Simulation summary

- Ge2SeTe(010) surface in Cm, #8, 4.0-Å-thick slab: LAK electron affinity 3.97 eV
- LaYCu2Si2 in P-3m1, (11-20) surface, 4.1 Å film: HSE06 (remark: doubtful: the cells may differ in a second way, such as a distortion that only some of them made, so their differences needn't come from the stated change) density of states within about 0.2 eV of the Fermi level 0.310 states/eV per atom
- CuBC4N4 in P-43m, #215, Zr substitutional on Cu (Zr_Cu), 1 out of 4: HSE06 (remark: doubtful: the run may have ended in a false, metastable or unconverged electronic or spin state) calculated gap between filled and empty levels 0.310 eV
- Al2AsSb in R-3m, #166: PET-OMat-S (machine-learned potential) shear modulus (Hill average) 26.97 GPa, Young's modulus (Hill average) 71.14 GPa, Poisson's ratio (Hill average) 0.319, longitudinal speed of sound in a polycrystal 4.542 km/s, transverse speed of sound in a polycrystal 2.342 km/s, elastic Debye temperature 282.2 K
- TlSe-type GaInTe2: PET-OMat-S (machine-learned potential) volume 31.4 Å³/atom
- AuIrRu2Mg4 in C2/m, #12: r²SCAN lattice constant a 7.658 Å, lattice constant b 4.421 Å, lattice constant c 7.656 Å, density 9.364 g/cm³, mean distance to the nearest neighbour 2.664 Å, mean distance from Ru to its 8 nearest neighbours 2.709 Å
- LaYCu2O4 in P-3m1, (11-20) surface, 7.3 Å film: r²SCAN electron affinity 1.48 eV
- MnNaRb2O4(010) surface in P21/m, #11, 8.9-Å-thick slab: r²SCAN+rVV10 largest spin moment on one atom 1.535 μB
- Fe2Pt3Al in Cmmm, (010) surface, 5.8 Å film: HISS work function 4.75 eV
- Zn3SSeTe in Pm, #6, As substitutional on Te (As_Te) (site 1 of 2), 1 out of 4: PBEsol calculated widest gap near the Fermi level 0.639 eV, calculated gap between filled and empty levels 0.000 eV
- Sc3HfC2Sb2 in P3m1, Lu substituting for Sc (site 2 of 3), 1 in 12: LDA (remark: doubtful: it includes the strain energy of another functional's geometry) substitution energy 0.23 eV
- Zn3Hg2Se3Te2(11-20) surface in R3m, #160, 6.3-Å-thick slab: PBEsol surface energy 0.25 J/m2
- Ti3Hf3TeS5Se6 in P31m, #157, middle pair: rVV10 density of states within about 0.4 eV of the Fermi level 0.307 states/eV per atom
- SrMg2N2 in P4mm, Cu substituting for Mg, 25% Cu: PBEsol net spin moment of the cell 1 μB, largest spin moment on one atom 0.306 μB
- CuAlSTe in Cc, Bi substituting for Te, 1 in 8: LDA calculated widest gap near the Fermi level 0.886 eV, calculated gap between filled and empty levels 0.022 eV
- VScO4 in P2/c, #13, neutral vanadium-on-Sc antisite, 48-atom supercell: r²SCAN+D3(BJ) net spin moment of the cell 2 μB, largest spin moment on one atom 1.373 μB
- CuFeO in P4/nmm, #129: rVV10 (remark: not the ground state) volume 11.0 Å³/atom
- La2Pd4InSi3 in P-4m2, Au substituting for Pd (site 3 of 3), 1 in 16: r²SCAN+SOC (remark: doubtful: it includes the strain energy of another functional's geometry) substitution energy 0.34 eV
- AlTiN2 in I-42d, #122, neutral Ti-on-Al antisite (Ti_Al), 32-atom supercell: TPSS density of states within about 0.4 eV of the Fermi level 0.437 states/eV per atom
- MnSrSb2(100) surface in P4/nmm, #129, 4.4-Å-thick slab: BLYP (remark: not the ground state) density of states within about 0.2 eV of the Fermi level 0.499 states/eV per atom, spin polarisation near the Fermi level -34.77 %, largest spin moment on one atom 3.644 μB
- MgK2H4 in I4/mmm, #139: optB88-vdW formation energy -0.47 eV/atom
- ZrPbTl2S4 in C2/c, #15, neutral interstitial Li (Li_i), 32-atom supercell: r²SCAN largest shift of a host atom 0.456 Å
- MgHf2Ni2 in P4/mbm, (100) surface, 3.6 Å film: PBEsol surface energy 2.05 J/m2
- Ba2HfSe4 in P21/m, neutral Hf vacancy, 28-atom cell, from the pure elements: HSE06 (remark: doubtful: it includes the strain energy of another functional's geometry) formation energy 5.77 eV